Calculated properties

polar orthorhombic HfO₂ (S.G. 29, Pca21), 3.12% O site vacancies, uncompensated, Hf₃₂O₆₂ cell, energetically most favorable orientation of this phase when held to the polar phase's (111) plane at 0% equibiaxial strain by PBEsol (remark: not checked against measurements) => relative energy with respect to the ferroelectric Pca2_1 film 0.0 meV per formula unit
antipolar orthorhombic (Pbca) ZrO2 with Ti on 12.5% of the cation sites, clamped to the polar phase's (111) plane at +2% biaxial strain, in its own lowest orientation, one quasi-random Zr28Ti4O64 cell by LDA (remark: not checked against measurements; the polar phase is strongly distorted) => relative energy with respect to the ferroelectric Pca2_1 film 4.9 meV per formula unit
monoclinic (P21/c) HfO2 with Sr on 6.25% of the cation sites and compensating vacancies on 3.12% of the O sites, clamped to the polar phase's (001) plane at -2% biaxial strain, in its own lowest orientation, one quasi-random Hf30Sr2O62 cell by LDA (remark: not checked against measurements) => relative energy with respect to the ferroelectric Pca2_1 film 7.0 meV per formula unit
Ga-doped tetragonal (P42/nmc) ZrO₂ with Ga on 6.25% of cation sites and compensating vacancies on 1.56% of O sites, lattice-matched to the polar phase's (111) plane under +3% biaxial strain, own minimum-energy orientation, cation disorder from a single Zr₃₀Ga₂O₆₃ SQS by r²SCAN+rVV10 (remark: this method missed its lab check; the polar phase is strongly distorted; the tetragonal cell is distorted, and is tetragonal only on average) => relative energy with respect to the ferroelectric Pca2_1 film -6.2 meV per formula unit
tetragonal polymorph of HfO₂ (P42/nmc) with cerium replacing 12.5% of the host cations, lattice-matched to the polar phase's (111) plane under +2% biaxial strain, own minimum-energy orientation, cation disorder from a single Hf₂₈Ce₄O₆₄ SQS by LDA (remark: the same calculation in r2SCAN+rVV10 missed its lab check; the tetragonal cell is distorted, and is tetragonal only on average) => relative energy with respect to the ferroelectric Pca2_1 film 17.4 meV per formula unit
polar orthorhombic (Pca21) HfO2 with Y on 6.25% of the cation sites and compensating vacancies on 1.56% of the O sites, clamped to the polar phase's (111) plane at -1% biaxial strain, in its own lowest orientation, one quasi-random Hf30Y2O63 cell by r²SCAN (remark: not checked against measurements) => relative energy with respect to the ferroelectric Pca2_1 film -0.1 meV per formula unit
vacancy-compensated Lu-doped Pca2₁ Hf₀.₅Zr₀.₅O₂, Lu on 6.25% of cation sites and vacancies on 1.56% of O sites, lattice-matched to the polar phase's (001) plane under 0% biaxial strain, own minimum-energy orientation, cation disorder from a single Hf₁₅Zr₁₅Lu₂O₆₃ SQS by HSE06 on r²SCAN+rVV10 geometries (remark: not checked against measurements) => relative energy with respect to the ferroelectric Pca2_1 film 0.0 meV per formula unit
Gd-doped monoclinic Hf₀.₅Zr₀.₅O₂ (P21/c) with Gd on 6.25% of cation sites and charge-compensating vacancies on 1.56% of O sites, lattice-matched to the polar phase's (001) plane under +2% biaxial strain, own minimum-energy orientation, cation disorder from a single Hf₁₅Zr₁₅Gd₂O₆₃ SQS by PBEsol (remark: not checked against measurements) => relative energy with respect to the ferroelectric Pca2_1 film -74.1 meV per formula unit